{"compound": "SiH₂CH₃ on NiSi(111), Ni/Si-terminated, precovered with EtCp at 1.9 nm⁻²", "system": "periodic surface cell of 1.54 square nanometres", "method": "RPBE//rev-vdW-DF2", "remark": "the same calculation in rev-vdW-DF2 missed its lab check on clean surfaces; the clean surface's cell may differ in width", "weakening of adsorption relative to the clean surface (positive if weaker) [eV]": 0.09}
{"compound": "SiHCl3 adsorbed on Si-terminated C54-TiSi2(111) precovered with 3.7 N(CH3)2 per nm²", "system": "1.36 nm² cell", "method": "rev-vdW-DF2", "remark": "this method missed its lab check on clean surfaces; a pose with a barely broken bond is lower; an adsorbed state may be short-lived", "weakening of adsorption relative to the clean surface (positive if weaker) [eV]": -0.02}
{"compound": "O adatom on Si-precovered (13.7 per nm²), Si-terminated NbSi₂(10-12)", "system": "periodic surface cell of 1.53 square nanometres", "method": "optB88-vdW//rev-vdW-DF2", "remark": "the same calculation in rev-vdW-DF2 missed its lab check on clean surfaces; the surface itself rearranges; the layer has a lower arrangement that the search missed", "weakening of adsorption relative to the clean surface (positive if weaker) [eV]": 0.20}
{"compound": "SiHCl₂ adsorbed on Co/Si-terminated CoSi(100) precovered with 3.2 Me-amd per nm²", "system": "1.56 nm² cell, Me-amd: N,N'-dimethylacetamidinate", "method": "rev-vdW-DF2", "remark": "this method missed its lab check on clean surfaces; the layer has a lower arrangement that the search missed; the clean surface's cell may differ in width", "weakening of adsorption relative to the clean surface (positive if weaker) [eV]": 0.96}
{"compound": "chd adsorbed on Ir(111) precovered with 1.9 (MeCp) per nm²", "system": "1.61 nm² cell, chd: 1,3-cyclohexadiene", "method": "rev-vdW-DF2", "remark": "this method missed its lab check on clean surfaces; the clean surface's cell may differ in width", "weakening of adsorption relative to the clean surface (positive if weaker) [eV]": 0.36}
{"compound": "CH₃CH₂OH(ads) on CH₃-precovered Ru(0001) with a CH₃ areal density of 5.9 × 10^14 cm⁻²", "system": "periodic surface cell of 1.02 square nanometres", "method": "RPBE//rev-vdW-DF2", "remark": "the same calculation in rev-vdW-DF2 missed its lab check on clean surfaces; it binds differently on the clean surface", "weakening of adsorption relative to the clean surface (positive if weaker) [eV]": 0.32}
{"compound": "Si₂Cl₆ adsorbate on Si-terminated Mo₃Si(110) bearing 7.4 Cl atoms nm⁻²", "system": "periodic surface cell of 1.35 square nanometres", "method": "r2SCAN+rVV10//rev-vdW-DF2", "remark": "the same calculation in rev-vdW-DF2 missed its lab check on clean surfaces; it binds differently on the clean surface", "weakening of adsorption relative to the clean surface (positive if weaker) [eV]": 0.21}
{"compound": "SiH₂I₂ adsorbed on Si-terminated PtSi(011) (axes b < a < c) carrying 5.1 preadsorbed F per nm²", "system": "periodic surface cell of 1.58 square nanometres", "method": "r2SCAN+rVV10//rev-vdW-DF2", "remark": "the same calculation in rev-vdW-DF2 missed its lab check on clean surfaces; it may split as it lands; it binds differently on the clean surface", "weakening of adsorption relative to the clean surface (positive if weaker) [eV]": 0.11}
{"compound": "Al(CH₃)₃(ads) on CH₃-precovered Rh(211) with a CH₃ areal density of 7.5 × 10^14 cm⁻²", "system": "periodic surface cell of 1.07 square nanometres", "method": "RPBE//rev-vdW-DF2", "remark": "the same calculation in rev-vdW-DF2 missed its lab check on clean surfaces; an adsorbed state may be short-lived; it may split as it lands; it binds differently on the clean surface", "weakening of adsorption relative to the clean surface (positive if weaker) [eV]": 1.00}
{"compound": "SiHI₂ adsorbed on Si-terminated CoSi₂(111) with 3.4 EtCp groups per nm² adsorbed beforehand", "system": "periodic surface cell of 1.49 square nanometres", "method": "optB88-vdW//rev-vdW-DF2", "remark": "the same calculation in rev-vdW-DF2 missed its lab check on clean surfaces; an adsorbed state may be short-lived; the layer has a lower arrangement that the search missed; the clean surface's cell may differ in width", "weakening of adsorption relative to the clean surface (positive if weaker) [eV]": 0.70}
{"compound": "Al(CH3CH(CH2)CH3)3 adsorbed on Al-terminated θ-CuAl2(001) precovered with 1.6 hfac per nm²", "system": "1.83 nm² cell, hfac: hexafluoroacetylacetonate", "method": "rev-vdW-DF2", "remark": "this method missed its lab check on clean surfaces; the surface itself rearranges; it may split as it lands; an adsorbed state may be short-lived; it binds differently on the clean surface", "weakening of adsorption relative to the clean surface (positive if weaker) [eV]": 0.46}
{"compound": "Al(CH₃)₃/Mo(321) with 1.8 acac nm⁻² preadsorbed", "system": "1.67 nm² cell, acac: acetylacetonate", "method": "rev-vdW-DF2", "remark": "this method missed its lab check on clean surfaces; an adsorbed state may be short-lived; it may split as it lands; the layer has a lower arrangement that the search missed; the clean surface's cell may differ in width", "weakening of adsorption relative to the clean surface (positive if weaker) [eV]": 0.36}
{"compound": "Al(N(CH3)2)3 adsorbed on Al/Sc-terminated Al3Sc(111) precovered with 3.4 N(CH3)2 per nm²", "system": "periodic surface cell of 2.03 square nanometres", "method": "RPBE//rev-vdW-DF2", "remark": "the same calculation in rev-vdW-DF2 missed its lab check on clean surfaces; it binds differently on the clean surface", "weakening of adsorption relative to the clean surface (positive if weaker) [eV]": 0.67}
{"compound": "SiHCl₃ adsorbed at 1.8 C₆H₆ nm⁻² precoverage on the Si-terminated tetragonal MoSi₂(112) surface", "system": "periodic surface cell of 1.65 square nanometres", "method": "r2SCAN+rVV10//rev-vdW-DF2", "remark": "the same calculation in rev-vdW-DF2 missed its lab check on clean surfaces; the clean surface's cell may differ in width", "weakening of adsorption relative to the clean surface (positive if weaker) [eV]": -0.19}
{"compound": "Al(CH₃)₃ adsorbate on Al-terminated Al₃Ti(110) bearing 8.6 Br atoms nm⁻²", "system": "periodic surface cell of 1.4 square nanometres", "method": "rev-vdW-DF2", "remark": "this method missed its lab check on clean surfaces; the surface itself rearranges; the layer rearranges into a lower form than its reference; an adsorbed state may be short-lived; it may split as it lands; the layer has a lower arrangement that the search missed; may include a further rebuilding of the surface; it binds differently on the clean surface", "weakening of adsorption relative to the clean surface (positive if weaker) [eV]": 0.47}